According to RPBE, the (001) surface of Mg5Pt6In (P4/mmm) has an adsorption energy of H by RPBE of 0.00 eV.
According to RPBE, a Pd16S7(111) slab (I-43m) has an adsorption energy of H by RPBE of -0.31 eV.
At the RPBE level, a Hf2TaMoC4(10-10) slab (P63/mmc) shows an adsorption energy of H by RPBE of -0.67 eV, an adsorption energy of N by RPBE of -0.88 eV and an adsorption energy of H less that of N by RPBE of 0.21 eV.
According to RPBE, a La2NiAg2(105) slab (I4/mmm) has an adsorption energy of H by RPBE of -0.42 eV.
At the RPBE level, a MnCo(110) slab (Pm-3m) shows an adsorption energy of H by RPBE of -0.61 eV.
At the RPBE level, an ordered NiGa0.5Al0.5(110) slab (Fm-3m) (slab: large) shows an adsorption energy of H by RPBE of -0.21 eV, an adsorption energy of CH3 by RPBE of 1.04 eV and an adsorption energy of H less that of CH3 by RPBE of -1.25 eV.
At the RPBE level, a Pd6Ge2Bi(11-22) slab (P-62m) shows an adsorption energy of H by RPBE of -0.36 eV.
According to RPBE, the (001) surface of TiNbAu (P4/nmm) (slab: large) has an adsorption energy of H by RPBE of 0.18 eV, an adsorption energy of Cl by RPBE of -0.83 eV and an adsorption energy of H less that of Cl by RPBE of 1.01 eV.